First-principles data

## monoclinic Pd4PtRh (No. 12), (001) face, t_film = 4.2 Å
r²SCAN+SOC results
remark: doubtful: it includes the strain energy of another functional's geometry
E_surf: 1.77 J/m²

## tetragonal Al2LaSi2 (No. 139), Si_Al^{×}, calculated in a cell of 45 atoms
HSE results
density of states N(E) averaged over approximately E_F ± 0.4 eV: 0.436 states/eV per atom

## tetragonal Pt4Pd4SiGe3 (No. 107)
r²SCAN results
cell volume per atom: 15.7 Å3/atom

## orthorhombic Zn3Ir2Ca3 (No. 63), (001) face, t_film = 14.8 Å
HSE results
WF: 3.75 eV

## monoclinic Sn8In4Cu2AuPd (No. 12)
r²SCAN results
theoretical density: 7.791 g/cm³
average nearest-neighbour interatomic distance: 2.745 Å
unit-cell parameter a: 11.52 Å
length of lattice vector b: 8.604 Å
cell parameter along the c axis: 9.626 Å
conventional unit cell angle β: 124.7 deg

## orthorhombic Ni4MoTa5Ru6 (No. 42)
GGA-PBEsol results
ΔE_f: -0.04 eV per atom

## Ba2Hg (I4/mmm)
HSE results
density of states N(E) averaged over approximately E_F ± 0.4 eV: 0.817 states/eV per atom

## monoclinic Sc3Sb2Te (No. 12), (010) face, t_film = 12.3 Å
HSE results
density of states N(E) averaged over approximately E_F ± 0.2 eV: 0.533 states/eV per atom

## trigonal PtRh2 (No. 164)
optB86b-vdW results
density of states N(E) averaged over approximately E_F ± 0.2 eV: 1.616 states/eV per atom
average v_F: 4.077 10⁵ m/s

## JBW-type silica, N_O (site 2 of 4), 1 out of 24
r²SCAN results
energy of substitution: 5.32 eV

## CoAlGe (P4/nmm), Pb substituting for Ge, 1 in 8
LDA results
remark: doubtful: it includes the strain energy of another functional's geometry
energy of substitution: 1.69 eV

## monoclinic BiSrO2Br (No. 11), (010) face, t_film = 8.5 Å
HSE12 results
E_vac − E_VBM: 6.57 eV

## tetragonal CuAuPd4 (No. 123), (101) face, t_film = 10.7 Å
HSEsol results
calculated band gap: 0.00 eV

## monoclinic Co3Ir3Mo2 (No. 6), Co_Ir^{×} (site 1 of 3), calculated in a cell of 32 atoms
GGA-PBEsol results
density of states N(E) averaged over approximately E_F ± 0.4 eV: 0.841 states/eV per atom
spin polarisation in the vicinity of the Fermi level: 3.07 %
total magnetic moment per cell: 5.037 μ_B
largest on-site spin moment: 0.723 μ_B

## hexagonal Pb3Sc5 (No. 193), Bi_Pb, 1 out of 12
PET-OMAD-S (machine-learned potential) results
energy of substitution: -0.38 eV

## orthorhombic ordered Hf0.5Zr1.5N (No. 65), Mo_Hf, 1 out of 4
optB88-vdW results
density of states N(E) averaged over approximately E_F ± 0.4 eV: 0.495 states/eV per atom

## monoclinic Bi3Sc6SbTe2 (No. 5)
SOGGA results
remark: doubtful: it includes the strain energy of another functional's geometry
ΔE_mix vs. C2/c Sc3Sb2Te and C2/c Sc3Bi2Te: -0.090 meV/atom

## orthorhombic RhW3B3 (No. 63), V_W^{×} (4-fold site), supercell size: 42 atoms, reference: pure elements
GGA-PBEsol results
ΔE_f: 2.40 eV

## trigonal Ga8P3As2Sb3 (No. 156), V_Ga^{×} (next to 4 P), calculated in a cell of 48 atoms
rev-vdW-DF2 results
calculated energy gap between occupied and unoccupied states: 0.000 eV

## monoclinic AlIn5As3Sb3 (No. 6), V_In^{×} (site 2 of 5), calculated in a cell of 24 atoms
HSE results
calculated widest band gap in the vicinity of the Fermi level: 0.281 eV
calculated energy gap between occupied and unoccupied states: 0.000 eV

## HfTaNb (I4mm), (100) surface, 5.0 Å film
PET-MAD-S 1.6 (machine-learned potential) results
E_surf: 2.33 J/m²

## hexagonal AlCu2Hf (No. 194), Sn_Al, 1 out of 8
r²SCAN+SOC results
density of states N(E) averaged over approximately E_F ± 0.4 eV: 0.323 states/eV per atom

## tetragonal NiPdLa4 (No. 124), (101) face, t_film = 7.1 Å
GGA-PBEsol results
average nearest-neighbour interatomic distance: 2.811 Å
film thickness (nucleus to nucleus): 5.119 Å
min. internuclear distance: 2.655 Å

## K3ReH6 (Fm-3m), (110) surface, 9.0 Å film
TASK results
largest on-site spin moment: 1.908 μ_B

## rhombohedral Ta2Be17 (No. 166), B_i^{×}, calculated in a cell of 38 atoms
GGA-PBEsol results
density of states N(E) averaged over approximately E_F ± 0.4 eV: 0.172 states/eV per atom

## triclinic Nb2SnBaO8 (No. 2)
HSE results
unit-cell parameter a: 9.193 Å
length of lattice vector b: 5.975 Å
cell parameter along the c axis: 7.726 Å

## monoclinic scandium tantalate (ScTaO4) (No. 4), (001) face, t_film = 15.4 Å
GGA-PBEsol results
E_surf: 1.77 J/m²

## orthorhombic Sn5Rh4 (No. 69), V_Rh^{×} (site 3 of 3), calculated in a cell of 36 atoms
HSE results
density of states N(E) averaged over approximately E_F ± 0.4 eV: 0.307 states/eV per atom

## Fe6GaGe (P-6m2), neutral N interstitial, 24-atom cell, from the pure elements
MS-B86bl results
remark: doubtful: it includes the strain energy of another functional's geometry
ΔE_f: 0.57 eV

## hexagonal InRuMg2 (No. 194), (0001) face, t_film = 8.3 Å
rMS-RPBEl results
remark: doubtful
WF: 3.23 eV

## orthorhombic Cd2Zn2STe3 (No. 35)
Stillinger-Weber (force field) results
B_0: 57 GPa

## trigonal Nb2MnS4Se2 (No. 156), Zr_Nb (site 2 of 2), 1 out of 8
HSE12 results
remark: not the ground state
total magnetic moment per cell: 12.05 μ_B
largest on-site spin moment: 3.950 μ_B